Relaxed structures from a DFT study of the P vacancy at the P core of the 90° Shockley partial in InP (F-43m)

They can include metastable forms and reference structures, such as a clean host or a free molecule. Learned potentials proposed many of the starting structures, and made any amorphous part.

The defect in the dipole's cell (In288P287, charge -3), relaxed in r2SCAN:
575
Lattice="20.4103 -20.5032 0.021 22.9027 20.5032 -0.0398 0 0 16.707" pbc="T T T"
P 21.225 -17.521 0.022
In 23.618 -16.657 0.02
P 16.285 -14.093 0.024
P 23.518 -14.096 0.009
In 18.697 -13.241 0.018
P 11.417 -10.695 0.03
P 18.673 -10.677 0.011
In 13.836 -9.817 0.007
In 21.087 -9.822 0.005
P 21.131 -7.261 0.001
In 8.95 -6.381 0.024
In 30.716 -6.363 -0.002
P 37.653 -3.866 0.049
P 8.851 -3.822 0.024
In 3.964 -2.985 0.019
In 1.12 0.424 0.02
In 8.191 0.406 0.041
In 37.299 0.386 0.018
P 36.896 2.946 0.019
P 22.073 2.992 -0.016
In 39.287 3.844 -0.007
In 17.377 3.92 -0.009
In 24.502 3.854 -0.012
P 31.9 6.3 0.032
P 24.604 6.414 -0.009
P 17.437 6.464 -0.004
In 27.036 7.244 0.002
In 34.313 7.21 0.01
In 19.831 7.298 -0.011
P 19.836 9.848 -0.003
P 27.056 9.812 -0.004
In 15.032 10.683 0.012
In 22.235 10.7 -0.011
In 29.482 10.655 0.013
P 29.442 13.226 -0.007
P 22.179 13.255 -0.012
In 17.363 14.099 0.006
In 24.584 14.102 -0.014
P 24.457 16.658 -0.024
In 19.608 17.514 -0.013
In 33.059 -2.55 0.116
P 3.548 -0.444 0.08
In 31.938 3.692 0.11
P 14.986 13.225 0.052
In 14.54 0.605 0.197
In 12.054 0.603 1.466
P 12.748 -3.726 1.933
In 12.667 -6.308 2.035
In 29.607 -2.974 2.047
P 30.241 -0.515 2.019
P 36.009 -0.41 2.022
In 25.416 0.426 1.986
P 11.427 3.048 2.015
In 6.761 3.905 2.037
In 13.788 3.958 2.043
In 9.074 7.309 2.025
P 17.629 -17.509 2.116
In 20.03 -16.655 2.113
P 19.918 -14.095 2.103
P 27.094 -14.05 2.067
In 15.03 -13.274 2.115
In 22.321 -13.241 2.097
P 15.039 -10.688 2.103
P 22.288 -10.683 2.089
P 29.461 -10.654 2.066
In 10.216 -9.79 2.123
In 17.461 -9.824 2.101
In 24.687 -9.815 2.085
In 31.867 -9.831 2.072
P 17.513 -7.255 2.102
P 24.72 -7.264 2.079
P 31.855 -7.298 2.068
P 10.229 -7.195 2.109
In 19.94 -6.4 2.091
In 27.125 -6.409 2.07
In 34.194 -6.308 2.117
P 27.219 -3.864 2.06
P 5.225 -3.826 2.118
P 20.092 -3.839 2.093
In 22.522 -2.964 2.073
In 15.273 -2.928 2.058
In 36.464 -2.898 2.121
P 15.901 -0.439 2.114
P 22.951 -0.426 2.052
In 4.793 0.431 2.144
In 18.273 0.434 2.101
In 40.861 0.438 2.068
P 33.145 2.682 2.148
P 4.401 2.979 2.082
P 18.506 2.993 2.076
P 25.725 2.98 2.056
In 35.545 3.682 2.102
In 28.205 3.783 2.064
In 20.903 3.86 2.077
P 35.529 6.303 2.086
P 21.004 6.419 2.078
P 28.257 6.364 2.078
P 13.841 6.491 2.073
In 30.709 7.178 2.132
In 16.241 7.299 2.083
In 23.411 7.278 2.079
P 16.234 9.844 2.094
P 23.436 9.839 2.079
P 30.713 9.778 2.097
In 18.627 10.693 2.083
In 25.851 10.689 2.082
P 18.573 13.239 2.086
P 25.811 13.253 2.078
In 20.96 14.101 2.078
In 28.229 14.113 2.083
P 20.833 16.651 2.069
In 23.218 17.512 2.063
P 22.867 20.06 2.065
P 34.075 -3.757 2.195
In 7.645 -2.921 2.15
P 7.247 -0.378 2.26
In 33.043 -0.081 2.495
P 12.317 -0.42 3.854
In 28.926 0.369 3.992
In 37.253 0.427 4.034
P 30.641 -4.007 4.133
In 26.096 -2.978 4.146
In 11.64 -2.887 4.091
P 26.48 -0.444 4.119
P 14.924 2.981 4.115
P 7.881 3.11 4.147
In 24.522 3.846 4.143
In 10.27 3.953 4.114
P 10.262 6.495 4.115
P 21.235 -17.518 4.202
In 23.631 -16.66 4.196
P 16.295 -14.091 4.197
P 23.515 -14.103 4.185
In 18.706 -13.241 4.191
In 25.908 -13.241 4.173
P 11.42 -10.703 4.203
P 18.682 -10.68 4.184
P 25.862 -10.69 4.171
In 13.827 -9.782 4.18
In 21.093 -9.825 4.178
In 28.26 -9.846 4.159
P 21.138 -7.267 4.173
P 28.259 -7.311 4.161
P 13.855 -7.191 4.157
In 30.667 -6.514 4.161
In 16.303 -6.367 4.185
In 23.546 -6.396 4.164
In 9.029 -6.252 4.2
P 37.677 -3.857 4.172
P 16.422 -3.801 4.19
P 23.682 -3.844 4.159
P 9.064 -3.642 4.207
In 3.938 -2.997 4.197
In 18.89 -2.96 4.173
P 3.553 -0.45 4.189
P 19.351 -0.427 4.228
P 39.708 -0.423 4.161
In 1.145 0.431 4.175
In 14.712 0.407 4.19
In 21.787 0.438 4.162
P 29.393 2.91 4.168
P 22.091 2.991 4.157
P 36.889 2.981 4.188
In 31.942 3.576 4.228
In 17.311 3.849 4.155
In 39.295 3.847 4.163
P 31.911 6.229 4.212
P 17.405 6.409 4.166
P 24.621 6.414 4.157
In 34.307 7.198 4.166
In 12.656 7.323 4.157
In 19.803 7.265 4.164
In 27.051 7.259 4.156
P 19.821 9.82 4.166
P 27.083 9.835 4.163
P 12.64 9.86 4.154
In 15.03 10.714 4.165
In 22.22 10.683 4.167
In 29.512 10.703 4.173
P 22.17 13.238 4.165
P 14.981 13.258 4.166
P 29.511 13.293 4.164
In 17.368 14.104 4.166
In 24.573 14.09 4.164
P 24.439 16.646 4.156
In 19.627 17.534 4.153
In 32.918 -2.942 4.368
In 8.363 0.59 4.39
P 32.145 -0.559 5.16
In 10.849 0.594 5.655
P 30.082 -0.613 6.05
In 29.571 -3.105 6.221
In 22.52 -2.974 6.246
P 36.183 -0.461 6.172
P 22.937 -0.437 6.248
In 25.354 0.45 6.213
In 40.894 0.443 6.231
P 11.437 3.044 6.175
P 18.482 2.99 6.248
P 25.705 2.996 6.24
In 20.895 3.846 6.24
In 28.168 3.825 6.219
In 13.825 3.875 6.216
P 13.836 6.432 6.225
P 20.999 6.409 6.249
In 9.071 7.292 6.217
In 16.224 7.289 6.246
In 23.41 7.264 6.244
P 16.222 9.841 6.25
In 18.623 10.677 6.25
P 18.574 13.225 6.243
P 25.802 13.234 6.249
In 28.22 14.087 6.247
P 20.835 16.652 6.243
In 23.222 17.517 6.248
P 22.912 20.072 6.246
P 17.62 -17.509 6.3
In 20.027 -16.659 6.293
P 19.912 -14.098 6.284
P 27.088 -14.062 6.276
In 15.068 -13.233 6.282
In 22.317 -13.248 6.276
P 15.051 -10.66 6.266
P 22.279 -10.689 6.27
P 29.453 -10.668 6.251
In 10.217 -9.79 6.285
In 17.475 -9.817 6.27
In 24.678 -9.825 6.256
In 31.855 -9.841 6.27
P 17.523 -7.255 6.259
P 24.702 -7.275 6.257
P 31.845 -7.31 6.268
P 10.228 -7.195 6.285
In 34.231 -6.458 6.31
In 19.947 -6.402 6.259
In 27.107 -6.442 6.251
In 12.665 -6.309 6.269
P 5.204 -3.859 6.275
P 27.174 -3.899 6.253
P 20.092 -3.846 6.251
P 12.735 -3.721 6.273
In 36.503 -3.007 6.262
In 7.611 -2.93 6.273
In 15.24 -2.91 6.3
P 6.998 -0.438 6.323
In 4.629 0.421 6.314
In 18.113 0.442 6.301
P 4.387 2.981 6.272
In 35.656 3.821 6.292
In 6.759 3.891 6.264
P 28.245 6.394 6.251
P 35.561 6.394 6.269
In 30.697 7.198 6.261
P 23.432 9.826 6.252
P 30.711 9.792 6.26
In 25.849 10.672 6.25
In 20.961 14.099 6.251
P 34.17 -3.927 6.368
P 15.651 -0.371 6.414
P 33.248 2.903 6.417
In 33.832 0.391 6.788
P 10.58 -0.438 8.03
In 29.017 0.424 8.177
In 37.355 0.388 8.237
In 25.898 -13.197 8.349
P 25.874 -10.65 8.347
In 28.279 -9.809 8.338
P 28.302 -7.261 8.341
P 13.887 -7.237 8.334
In 23.537 -6.399 8.346
P 30.778 -3.865 8.337
P 37.681 -3.913 8.349
P 16.473 -3.843 8.345
P 23.669 -3.841 8.343
In 18.918 -2.982 8.345
In 26.079 -2.961 8.328
In 11.266 -2.909 8.265
P 19.35 -0.447 8.337
P 26.541 -0.43 8.278
P 39.761 -0.449 8.331
In 21.757 0.445 8.316
P 7.939 2.98 8.328
P 22.075 2.994 8.334
P 29.381 2.967 8.314
P 15.003 3.118 8.329
In 10.297 3.9 8.275
In 17.376 3.925 8.338
In 24.504 3.856 8.326
P 10.258 6.446 8.296
P 24.606 6.416 8.339
P 17.433 6.471 8.338
In 27.036 7.248 8.342
In 12.657 7.266 8.314
In 19.831 7.297 8.338
P 12.646 9.803 8.319
P 19.832 9.847 8.343
P 27.057 9.814 8.346
In 22.233 10.695 8.341
P 29.444 13.218 8.342
P 22.177 13.251 8.342
In 17.38 14.049 8.337
In 24.584 14.097 8.34
P 24.458 16.653 8.336
In 19.629 17.498 8.338
P 21.228 -17.522 8.385
In 23.62 -16.658 8.378
P 16.28 -14.095 8.379
P 23.516 -14.098 8.366
In 18.696 -13.244 8.373
P 11.414 -10.683 8.385
P 18.671 -10.679 8.365
In 13.836 -9.812 8.361
In 21.085 -9.825 8.358
P 21.126 -7.264 8.355
In 8.95 -6.382 8.377
In 16.326 -6.399 8.353
In 30.708 -6.418 8.353
P 8.851 -3.823 8.377
In 3.966 -2.99 8.376
P 3.56 -0.448 8.447
In 1.139 0.426 8.405
In 8.191 0.403 8.394
P 36.887 2.932 8.38
In 31.876 3.748 8.43
In 39.292 3.843 8.357
P 31.885 6.337 8.383
In 34.309 7.226 8.357
In 29.486 10.646 8.355
In 15.037 10.658 8.354
P 14.992 13.199 8.387
In 14.543 0.604 8.547
In 33.192 -3.075 8.555
P 33.952 -0.627 9.238
In 12.056 0.6 9.818
P 35.992 -0.627 10.169
P 12.747 -3.726 10.287
P 29.981 -0.49 10.32
P 27.087 -14.061 10.422
P 22.282 -10.686 10.444
P 29.447 -10.68 10.422
In 31.859 -9.891 10.426
In 24.682 -9.819 10.439
P 31.84 -7.364 10.424
P 24.713 -7.266 10.432
In 19.931 -6.407 10.445
In 27.117 -6.415 10.424
In 12.666 -6.308 10.391
P 27.214 -3.862 10.409
P 20.076 -3.845 10.448
In 22.501 -2.968 10.427
In 29.62 -3.034 10.417
In 15.272 -2.927 10.413
P 22.895 -0.426 10.417
In 25.331 0.45 10.353
P 4.402 2.973 10.438
P 11.428 3.044 10.367
P 18.505 2.996 10.426
P 25.703 2.994 10.415
In 28.173 3.816 10.423
In 6.761 3.896 10.391
In 20.904 3.861 10.429
In 13.789 3.953 10.396
P 35.502 6.295 10.439
P 21.003 6.421 10.43
P 28.242 6.386 10.437
P 13.84 6.487 10.425
In 9.068 7.286 10.379
In 16.243 7.29 10.434
In 23.412 7.276 10.431
P 16.233 9.834 10.448
P 23.435 9.837 10.433
In 18.628 10.68 10.437
In 25.851 10.684 10.436
P 18.573 13.228 10.441
P 25.812 13.248 10.432
In 20.961 14.092 10.434
In 28.231 14.107 10.435
P 20.83 16.645 10.431
In 23.218 17.507 10.422
P 22.844 20.055 10.433
P 17.626 -17.513 10.479
In 20.031 -16.656 10.473
P 19.911 -14.098 10.46
In 15.018 -13.286 10.467
In 22.315 -13.244 10.452
P 15.029 -10.699 10.457
In 10.214 -9.787 10.48
In 17.453 -9.833 10.455
P 17.506 -7.263 10.456
P 10.228 -7.193 10.465
In 34.223 -6.533 10.536
P 5.228 -3.832 10.473
In 36.503 -3.141 10.464
In 7.647 -2.924 10.505
P 15.901 -0.439 10.468
In 4.803 0.426 10.507
In 18.272 0.437 10.454
In 40.835 0.436 10.452
In 35.533 3.684 10.455
In 30.691 7.194 10.49
P 30.709 9.788 10.455
P 7.255 -0.382 10.617
P 33.017 2.873 10.587
P 34.15 -4.01 10.687
In 32.308 0.396 10.905
P 12.318 -0.42 12.209
In 11.641 -2.887 12.446
In 28.807 0.412 12.38
In 23.632 -16.663 12.55
P 23.509 -14.109 12.539
In 18.683 -13.26 12.547
In 25.902 -13.25 12.527
P 18.669 -10.696 12.538
P 25.851 -10.701 12.525
In 28.248 -9.868 12.514
In 13.824 -9.79 12.539
In 21.082 -9.836 12.533
P 21.13 -7.276 12.527
P 28.236 -7.334 12.513
P 13.852 -7.198 12.512
In 30.652 -6.589 12.517
In 16.3 -6.372 12.541
In 23.537 -6.402 12.519
P 30.619 -4.081 12.486
P 16.417 -3.805 12.546
P 23.667 -3.848 12.509
In 18.884 -2.962 12.531
In 26.078 -2.984 12.493
P 3.549 -0.454 12.543
P 26.411 -0.439 12.473
P 39.546 -0.439 12.467
In 1.14 0.425 12.533
In 14.714 0.407 12.545
In 21.768 0.442 12.539
In 37.028 0.391 12.463
P 29.349 2.93 12.532
P 36.832 2.945 12.535
P 14.924 2.981 12.47
P 22.083 2.993 12.516
P 7.881 3.104 12.502
In 17.313 3.846 12.509
In 39.265 3.815 12.515
In 10.27 3.944 12.469
In 24.511 3.854 12.51
P 17.405 6.407 12.522
P 24.616 6.419 12.517
P 10.26 6.485 12.471
In 34.302 7.192 12.542
In 12.656 7.303 12.515
In 19.803 7.266 12.52
In 27.045 7.264 12.528
P 12.639 9.838 12.516
P 19.819 9.822 12.527
P 27.081 9.838 12.522
In 22.22 10.68 12.522
In 29.508 10.707 12.533
P 22.168 13.236 12.522
P 29.51 13.295 12.519
In 17.379 14.064 12.54
In 24.572 14.087 12.518
P 24.438 16.643 12.513
In 19.619 17.528 12.512
P 21.237 -17.523 12.555
P 16.266 -14.121 12.551
P 11.415 -10.71 12.56
In 9.029 -6.252 12.556
P 37.683 -3.893 12.577
P 9.066 -3.642 12.562
In 3.938 -3.001 12.551
P 19.337 -0.428 12.589
P 31.882 6.285 12.604
In 15.043 10.649 12.552
P 15.007 13.183 12.601
In 8.369 0.587 12.746
In 31.873 3.674 12.736
In 32.919 -3.133 12.768
P 32.209 -0.65 13.312
In 10.852 0.592 14.012
P 30.172 -0.647 14.249
P 11.438 3.043 14.533
P 17.608 -17.519 14.639
In 20.017 -16.668 14.638
P 19.905 -14.106 14.635
P 27.087 -14.063 14.629
In 15.037 -13.272 14.642
In 22.31 -13.252 14.629
P 15.038 -10.689 14.62
P 22.275 -10.693 14.623
P 29.452 -10.671 14.606
In 10.217 -9.792 14.646
In 17.461 -9.833 14.625
In 24.675 -9.826 14.611
In 31.855 -9.848 14.629
P 17.518 -7.267 14.613
P 24.7 -7.276 14.609
P 31.839 -7.318 14.632
P 10.228 -7.197 14.64
In 19.942 -6.408 14.614
In 27.105 -6.44 14.606
In 12.665 -6.31 14.624
P 5.205 -3.858 14.629
P 20.091 -3.85 14.605
P 27.167 -3.894 14.59
P 12.735 -3.722 14.628
In 29.571 -3.133 14.568
In 22.519 -2.976 14.605
In 7.612 -2.93 14.627
P 36.089 -0.494 14.634
P 22.942 -0.438 14.612
In 25.363 0.448 14.61
In 40.808 0.426 14.55
P 4.389 2.98 14.624
P 18.48 2.989 14.605
P 25.694 2.996 14.606
In 20.891 3.848 14.601
In 28.154 3.817 14.618
In 6.76 3.89 14.617
In 13.826 3.873 14.574
P 35.531 6.322 14.624
P 13.836 6.428 14.587
P 20.997 6.41 14.606
P 28.241 6.389 14.619
In 9.07 7.29 14.572
In 16.229 7.272 14.614
In 23.407 7.266 14.605
P 16.234 9.819 14.638
P 23.432 9.827 14.608
P 30.704 9.808 14.627
In 18.625 10.681 14.617
In 25.847 10.673 14.61
P 18.574 13.231 14.631
P 25.802 13.235 14.604
In 20.959 14.104 14.607
In 28.219 14.089 14.602
P 20.826 16.658 14.602
In 23.213 17.522 14.599
P 22.855 20.072 14.572
In 34.214 -6.441 14.697
In 36.472 -3.024 14.654
In 15.239 -2.911 14.657
P 7 -0.439 14.676
In 4.631 0.42 14.664
In 18.108 0.442 14.664
In 35.568 3.722 14.674
In 30.683 7.222 14.666
P 34.128 -3.911 14.833
P 15.648 -0.372 14.772
P 33.194 2.698 14.803
In 33.628 0.039 15.336
P 10.579 -0.438 16.386
In 11.266 -2.909 16.62
P 26.661 -0.441 16.606
In 29.214 0.365 16.609
In 10.297 3.905 16.631
In 25.9 -13.192 16.701
P 25.88 -10.644 16.699
In 28.285 -9.792 16.69
P 13.889 -7.241 16.687
P 28.314 -7.243 16.691
In 16.326 -6.4 16.706
In 23.544 -6.395 16.702
P 16.477 -3.843 16.699
P 23.685 -3.837 16.693
P 30.787 -3.816 16.676
In 18.923 -2.982 16.701
In 26.101 -2.956 16.685
P 19.357 -0.447 16.695
P 39.736 -0.441 16.673
In 21.768 0.441 16.682
P 29.424 2.934 16.664
P 7.94 2.984 16.683
P 15.003 3.117 16.687
P 10.259 6.452 16.652
In 12.658 7.277 16.673
P 12.646 9.816 16.683
